DFT results

1. zinc-blende Si₀.₅Ge₀.₅(110) surface, 3.9 Å film with H-terminated surfaces: PBE (remark: doubtful: it includes the strain energy of another functional's geometry) surface energy referenced to the bulk and molecular H₂ 0.210 J m-2
2. 3C-SiC in F-43m, (110) surface, 9.2 Å film, hydrogen-capped: SevenNet-l3i5 (machine-learned potential) surface energy referenced to the bulk and molecular H₂ -0.167 J m-2
3. ordered Sn₀.₅Ge₀.₅(100) surface in Pmma, No. 51, 8.6 Å film with H-terminated surfaces: LDA (remark: doubtful: it includes the strain energy of another functional's geometry) surface energy referenced to the bulk and molecular H₂ 0.312 J m-2
4. diamond cubic elemental silicon(001) surface in Fd3̄m, No. 227, 14.9 Å film with H-terminated surfaces: LDA (remark: doubtful: it includes the strain energy of another functional's geometry) surface energy referenced to the bulk and molecular H₂ 0.341 J m-2
5. Si₃GeSn₂(112̄0) surface in P3m1, No. 156, 4.2 Å film with H-terminated surfaces: SevenNet-l3i5 (machine-learned potential) surface energy referenced to the bulk and molecular H₂ 0.370 J m-2
6. ordered Sn₀.₂₅Ge₀.₇₅(112̄0) surface in R3m, No. 160, 8.3 Å film with H-terminated surfaces: RPBE (remark: doubtful: it includes the strain energy of another functional's geometry) surface energy referenced to the bulk and molecular H₂ 0.343 J m-2
7. 4H-germanium(0001) surface, 6.6 Å film with H-terminated surfaces: PBEsol+D3(BJ)+SOC (remark: doubtful: it includes the strain energy of another functional's geometry) surface energy referenced to the bulk and molecular H₂ 0.454 J m-2
8. ordered Sn₀.₂₅Si₀.₇₅(010) surface in Fmm2, No. 42, 19.2 Å film with H-terminated surfaces: PET-MAD-S 1.6 (machine-learned potential) surface energy referenced to the bulk and molecular H₂ 0.390 J m-2
9. ordered Si₀.₅Sn₀.₅(112̄0) surface in P3m1, No. 156, 8.5 Å film with H-terminated surfaces: LDA (remark: doubtful: it includes the strain energy of another functional's geometry) surface energy referenced to the bulk and molecular H₂ -0.026 J m-2
10. Ge₂Si(001) surface in C2/c, No. 15, 16.2 Å film with H-terminated surfaces: r2SCAN surface energy referenced to the bulk and molecular H₂ 0.223 J m-2
11. C in Fd-3m, (110) surface, 6.3 Å film, hydrogen-capped: PBEsol surface energy referenced to the bulk and molecular H₂ -0.818 J m-2
12. GeSi₂(100) surface in C2/m, No. 12, 11.8 Å film with H-terminated surfaces: MS2 (remark: doubtful: it includes the strain energy of another functional's geometry) surface energy referenced to the bulk and molecular H₂ 0.139 J m-2
13. alpha-Sn in Fd-3m, (001) surface, 10.0 Å film, hydrogen-capped: revPBE surface energy referenced to the bulk and molecular H₂ 0.558 J m-2
14. ordered Si₀.₅Ge₀.₂₅Sn₀.₂₅(112̄0) surface in P3m1, No. 156, 4.1 Å film with H-terminated surfaces: PBE surface energy referenced to the bulk and molecular H₂ 0.207 J m-2
15. SnSi2Ge3 in Imm2, (010) surface, 6.1 Å film, hydrogen-capped: r2SCAN surface energy referenced to the bulk and molecular H₂ 0.234 J m-2
16. Ge5Si in Imm2, (010) surface, 18.2 Å film, hydrogen-capped: PET-MAD-S 1.6 (machine-learned potential) surface energy referenced to the bulk and molecular H₂ 0.443 J m-2
17. Sn2GeSi in P3m1, (11-20) surface, 6.4 Å film, hydrogen-capped: PET-OMat-S (machine-learned potential) surface energy referenced to the bulk and molecular H₂ 0.100 J m-2
18. Ge₆Si(001) surface in C2/m, No. 12, 9.2 Å film with H-terminated surfaces: r2SCAN+rVV10 (remark: doubtful: it includes the strain energy of another functional's geometry) surface energy referenced to the bulk and molecular H₂ 0.376 J m-2
19. Si₃Ge₂Sn(112̄0) surface in P3m1, No. 156, 8.1 Å film with H-terminated surfaces: r2SCAN surface energy referenced to the bulk and molecular H₂ 0.173 J m-2
20. Ge4Si in C2/m, (100) surface, 17.2 Å film, hydrogen-capped: SevenNet-0 (machine-learned potential) surface energy referenced to the bulk and molecular H₂ 0.252 J m-2
21. SnSi₅(010) surface in Imm2, No. 44, 17.8 Å film with H-terminated surfaces: PW91 (remark: doubtful: it includes the strain energy of another functional's geometry) surface energy referenced to the bulk and molecular H₂ 0.125 J m-2
22. SnGeSi(100) surface in Imm2, No. 44, 8.2 Å film with H-terminated surfaces: MACE-MPA-0 (machine-learned potential) surface energy referenced to the bulk and molecular H₂ 0.174 J m-2
23. ordered Si₀.₇₅Ge₀.₂₅(010) surface in Cc, No. 9, 13.4 Å film with H-terminated surfaces: PET-OMAD-S (machine-learned potential) surface energy referenced to the bulk and molecular H₂ 0.163 J m-2